Computed values

compound & space group & case & theory & remark & result \\
\hline
Zr3Ge2 & P4/mbm & - & PBEsol & - & elastic constant C33 203.3 GPa; elastic constant C44 102.2 GPa; Poisson's ratio (Hill average) 0.231 \\
Heusler HfCu2Al & Fm-3m & Zn substituting for Cu, 1 in 16 & SOGGA & - & density of states within about 0.4 eV of the Fermi level 0.307 states/eV per atom \\
tetragonal perovskite potassium niobate & - & Co on the Nb site, 25% Co substitution & r2SCAN & - & net spin moment of the cell 2 μB; largest spin moment on one atom 1.184 μB \\
trigonal NiPd$_2$Sb$_6$ & P$\bar{3}$1m & (10$\bar{1}$0) slab, 11.4 Å thin film & r2SCAN & - & mean distance to the nearest neighbour 2.594 Å; distance between the film's outermost nuclei 9.360 Å; shortest distance between two atoms 2.564 Å \\
tetragonal SnZn$_2$Ru$_4$Ge & P4/mmm & Pb on the Sn site, 1/4 substitution & BEEF-vdW & doubtful: it includes the strain energy of another functional's geometry & substitution energy 1.58 eV \\
IrRhCoNi & R3m & (11-20) surface, 7.9 Å film & PBEsol & - & surface energy 2.86 J/m² \\
tetragonal Pd$_3$CoLa$_2$Ge$_4$ & P4mm & Sr on the La site (18-fold site), 1/8 substitution & HSE06 & - & density of states within about 0.4 eV of the Fermi level 0.475 states/eV per atom \\
GeSi7 & R3m & neutral Ge vacancy (site 1 of 2), 48-atom cell & r2SCAN+SOC & - & calculated gap between filled and empty levels 0.000 eV \\
tetragonal InMg$_2$CaO & P4/mmm & - & LDA & - & density of states within about 0.4 eV of the Fermi level 0.317 states/eV per atom \\
monoclinic ZrHf$_4$S$_4$Se$_6$ & Cm & - & PET-OMat-S+D3(BJ) (machine-learned potential) & - & lowest optical phonon at the zone centre (negative if imaginary) 45.00 cm⁻¹ \\
cubic Pb$_3$Co$_8$Mn$_4$Sb & Pm$\bar{3}$m & - & r2SCAN & - & density 10.77 g/cm³; mean distance to the nearest neighbour 2.589 Å; lattice constant a 6.047 Å; mean distance from Pb to its 8 nearest neighbours 2.639 Å; mean distance from Sb to its 8 nearest neighbours 2.558 Å \\
cubic Au$_4$GeSb$_3$ & Pm$\bar{3}$m & - & r2SCAN & - & density of states within about 0.4 eV of the Fermi level 0.426 states/eV per atom \\
orthorhombic GaLaSe$_2$ & Pmc2$_1$ & neutral La vacancy, 32-atom host supercell, chemical potentials taken from the elemental phases & vdW-DF2 & doubtful: it includes the strain energy of another functional's geometry & defect formation energy 5.26 eV \\
cubic PdFe$_4$Nb & F$\bar{4}$3m & neutral antisite Fe on the Pd sublattice, supercell of 24 atoms & r2SCAN+rVV10 & - & density of states within about 0.4 eV of the Fermi level 0.737 states/eV per atom; spin polarisation near the Fermi level -45.04 %; net spin moment of the cell 37.99 μB; largest spin moment on one atom 3.116 μB \\
tetragonal Ni$_4$Pt$_5$ & I4/mmm & (110) slab, 17.0 Å thin film & PBEsol & - & density of states within about 0.2 eV of the Fermi level 1.577 states/eV per atom; spin polarisation near the Fermi level -46.85 %; largest spin moment on one atom 0.797 μB \\
K8Na3Tl13 & R-3m & neutral K vacancy (12-fold site), 24-atom cell, from the pure elements & r2SCAN+SOC & doubtful: it includes the strain energy of another functional's geometry & defect formation energy 0.76 eV \\